DFT results

triclinic BaCa₁₁(O₂)₆F₁₂ [P1] by HSE06 => calculated band gap with spin-orbit coupling 5.65 eV
triclinic Sr₈Ta₁₅PO₄₈ [P1] by HSEsol => calculated band gap with spin-orbit coupling 4.57 eV, density 7.69 g/cm³, energy above competing phases 42 meV/atom
monoclinic (NSeS)(NS₂)₇(AsF₆)₈ [Cm] by HSE06 => calculated band gap with spin-orbit coupling 2.87 eV
tetragonal TlAg₁₆Al₇B₈O₃₂ [I4̄] by HSE06 => calculated band gap with spin-orbit coupling 1.68 eV, density 6.33 g/cm³, energy above competing phases 82 meV/atom
triclinic Mg₁₅ZnGe₈Si₈N₃₂ [P1] by r2SCANh => calculated band gap with spin-orbit coupling 3.87 eV, density 3.97 g/cm³, energy above competing phases 54 meV/atom
monoclinic PbHg₇Zn₂₄S₃₂ [Cm] by r2SCANh => calculated band gap with spin-orbit coupling 1.98 eV, density 5.15 g/cm³, energy above competing phases 29 meV/atom
monoclinic TlGd₇Mo₁₂O₄₈ [Cm] by HSE06 => calculated band gap with spin-orbit coupling 4.06 eV
cubic In₂₄GaAl₇P₃₂ [P4̄3m] by r2SCANh => calculated band gap with spin-orbit coupling 2.12 eV, density 4.31 g/cm³, energy above competing phases 11 meV/atom
tetragonal BiZn₈Ga₁₅Ge₈N₃₂ [I4̄] by r2SCANh => calculated band gap with spin-orbit coupling 1.49 eV, density 6.33 g/cm³, energy above competing phases 68 meV/atom
TlGa32Al15O72 [P3] by HSE06 => calculated band gap with spin-orbit coupling 4.88 eV
TlIn7Sb24S48 [Cm] by HSE06+D3 => calculated band gap with spin-orbit coupling 1.86 eV, density 4.66 g/cm³, energy above competing phases 121 meV/atom
triclinic Ba₈Ge₇O₂₀(CO₄) [P1] by HSE06 => calculated band gap with spin-orbit coupling 5.00 eV, density 4.96 g/cm³, energy above competing phases 66 meV/atom
triclinic Mg₈Ga₁₆OTe₁₅Se₁₆ [P1] by HSEsol => calculated band gap with spin-orbit coupling 2.05 eV, density 4.87 g/cm³, energy above competing phases 57 meV/atom
rhombohedral Sr₂₄Nb₁₅SbO₆₄ [R3m] by HSE06 => calculated band gap with spin-orbit coupling 5.53 eV
orthorhombic Ag₃AuTa₁₂O₃₂ [P222] by HSE06 => calculated band gap with spin-orbit coupling 3.02 eV, density 10.01 g/cm³, energy above competing phases 52 meV/atom
monoclinic Sr₇MgNb₁₆O₃₂ [Cm] by r2SCANh => calculated band gap with spin-orbit coupling 1.80 eV, density 5.96 g/cm³, energy above competing phases 20 meV/atom
rhombohedral Sc₁₆W₁₅MoN₄₈ [R3] by r2SCANh => calculated band gap with spin-orbit coupling 2.33 eV, density 7.66 g/cm³, energy above competing phases 67 meV/atom
Mg3Nb6O11 [P-3m1], gap: G0W0, wavelength: 589, thickness: 500 by G0W0@r2SCAN (with r2SCAN's spin-orbit coupling added) => calculated band gap with spin-orbit coupling 1.17 eV, calculated excess of the least direct gap over the band gap with spin-orbit coupling 0.48 eV
triclinic Mg₈Cd₁₅SiS₂₄ [P1] by r2SCANh => calculated band gap with spin-orbit coupling 1.55 eV, density 3.82 g/cm³, energy above competing phases 61 meV/atom
trigonal Zn₈Ge₇SiTe₈O₄₈ [P312] by r2SCANh => calculated band gap with spin-orbit coupling 3.89 eV, density 6.19 g/cm³, energy above competing phases 17 meV/atom
Cu2CdGeSeS3 [Cm], temperature: 300, carriers: electrons, doping: 19 by r2SCAN's bands with HSE06's correction to the gap (with spin-orbit coupling) => calculated band gap with spin-orbit coupling 1.40 eV
monoclinic Ag₈BiCd₁₆Ga₇S₃₂ [Cm] by r2SCANh => calculated band gap with spin-orbit coupling 1.86 eV, density 4.78 g/cm³, energy above competing phases 15 meV/atom
monoclinic Mg₈Cd₇ZnSe₈S₈ [Cm] by HSEsol => calculated band gap with spin-orbit coupling 2.30 eV, density 4.06 g/cm³, energy above competing phases 60 meV/atom
tetragonal Mg₂₃HgZn₈Te₃₂ [P4̄2m] by HSEsol => calculated band gap with spin-orbit coupling 2.33 eV, density 4.37 g/cm³, energy above competing phases 14 meV/atom